Computed values

Formula, Symmetry, Method, Volume per atom [A^3/atom]
tetragonal U4Sb4BiAs3, I-42m, PET-OMat-S (machine-learned potential), 25